Calculated properties

At the r²SCAN, against HSE06's band edges level, substitutional nitrogen on the oxygen site in Al4AuCu5Ga2O12 (P2/m, No. 10) shows a deepest defect level measured from the nearest band edge of 0.17 eV and an acceptor transition level of the dopant relative to the valence-band maximum of 0.17 eV.
According to r²SCAN+rVV10, against HSE06's band edges, Cl on S's site in Ag12Ti5SnS18 (P21) has a deepest defect level measured from the nearest band edge of 0.07 eV and an EC − ED of the dopant of 0.07 eV.
At the r²SCAN+rVV10, against HSE06's band edges level, Cs on Ba's site in Ba2BS6 (P21/c) shows a deepest defect level measured from the nearest band edge of 0.69 eV and an acceptor ionization energy of 0.69 eV.
According to r²SCAN+rVV10, against HSE06's band edges, substitutional phosphorus on the sulfur site in Be3CdS5Zn (P1, No. 1) has a deepest defect level measured from the nearest band edge of 1.47 eV, an acceptor ionization energy of 1.47 eV, a classical capture barrier of 3.60 eV and an acceptor-related photoluminescence band maximum ħω_max of 2.34 eV.